Computed values

AgCu$_5$Zn$_4$ (No. 123) by PBEsol (remark: doubtful) => density of states within about 0.4 eV of the Fermi energy 0.239 states/eV per atom
Ta8Rh2GaSn (P422) by HSE06 => average volume per atom 17.5 Å³ per atom
Cd$_6$STe$_5$ (No. 21), neutral S on the Te site (site 1 of 3), simulation box of 24 atoms by HSE06 => theoretical widest DOS gap near the Fermi level E$_F$ 1.317 eV, theoretical energy separation between the highest filled and lowest empty states 1.317 eV
Ti$_3$Mo$_{13}$ (No. 38), neutral vacant Mo site (site 4 of 7), simulation box of 32 atoms by r2SCAN => mean outward relaxation of the nearest neighbours around the defect -0.051 angstrom, maximum host-atom displacement 0.113 angstrom
Sn$_4$PtS$_5$Se$_5$ (No. 8) by r2SCAN+D3(BJ) => average volume per atom 24.0 Å³ per atom
AlB$_3$As$_4$ (No. 160), (11-20) face, 3.5 Å thin film by HSE06 => theoretical minimum direct band gap 2.336 eV
MoPtPd, slab cut parallel to the (110) plane, approximately 11 Å thick, indexed in the ordered unit cell, with Ni on the outermost Pd sites by SG4 => density of states within about 0.2 eV of the Fermi energy 0.917 states/eV per atom
Ba$_5$CaMg$_4$ (No. 123), (101) face, 16.7 Å thin film by r2SCAN+SOC => work function 2.68 eV
Y$_2$Pt$_4$InGa (No. 164) by PBEsol => enthalpy of formation -0.99 eV/atom
SrBi$_2$O$_4$ (No. 166), Sn atom occupying a Bi lattice site, on 1 of 8 sublattice sites by r2SCAN+D3(BJ) => cell length a 3.920 angstrom, cell parameter along the c axis 29.49 angstrom, mean separation between the doped site and its nearest neighbour (NN) 1.930 angstrom, ΔV$_{atom}$/V$_{atom}$ -2.443 %
BaAuIn3 (I4mm), neutral Au interstitial, 25-atom cell by BEEF-vdW => density of states within about 0.4 eV of the Fermi energy 0.402 states/eV per atom
PtAlO4 (I41md), F substituting for O (next to 2 Al and 1 Pt), 1 in 16 by HSE06 => ΔE$_{sub}$ -2.51 eV
Y5HfN6 (C2/m), (010) surface, 10.1 Å film by r2SCAN => density of states within about 0.2 eV of the Fermi energy 0.245 states/eV per atom
RuCu$_8$Al$_3$ (No. 156), neutral vacant Cu site (site 6 of 8), 36-atom simulation cell, with respect to the elemental phases by HSE06 (remark: doubtful: it includes the strain energy of another functional's geometry) => E$_f$ 0.36 eV
Sr$_2$Sb$_2$Te (No. 139) by r2SCAN+SOC (remark: doubtful) => density of states within about 0.2 eV of the Fermi energy 0.110 states/eV per atom
Sr$_2$CaAu (No. 63) by HSE06 => density of states within about 0.4 eV of the Fermi energy 0.760 states/eV per atom
LiLa2FeO6 (R-3), Pd substituting for Li, 1 in 4 by r2SCAN (remark: not the ground state) => cell length a 5.532 angstrom, cell parameter along the c axis 13.22 angstrom, mean distance between the dopant and its 6 nearest neighbours 1.987 angstrom, ΔV$_{atom}$/V$_{atom}$ 4.207 %
chalcopyrite CdSiSb$_2$, (110) face, 9.0 Å thin film by SCAN => E$_{vac}$ − E$_{CBM}$ 4.44 eV
Ga$_2$Al$_6$N$_7$P (No. 156), neutral vacant N site (site 6 of 7), 48-atom simulation cell, with respect to the elemental phases by r2SCAN => E$_f$ 5.72 eV
Sr$_6$RhSb$_2$, slab cut parallel to the (10-10) plane, ≈8-Å-thick layer, indices in the ordered crystal's lattice basis by HISS+SOC => theoretical E$_g$ 0.00 eV
Li2SnS3 (C2/c), neutral S interstitial, 24-atom cell by r2SCAN => maximum host-atom displacement 0.690 angstrom
SrPtZn (No. 62), Cd atom occupying a Zn lattice site, x_Cd = 25% by PBEsol => density of states within about 0.4 eV of the Fermi energy 0.349 states/eV per atom
Nb$_2$PtSi$_2$ (No. 12), neutral vacant Pt site, 30-atom simulation cell, with respect to the elemental phases by HSE06 (remark: doubtful: it includes the strain energy of another functional's geometry) => E$_f$ 2.08 eV
TaRuO$_4$ (No. 109), (110) face, 7.2 Å thin film by HSE06 (remark: doubtful) => E$_{vac}$ − E$_{CBM}$ 6.05 eV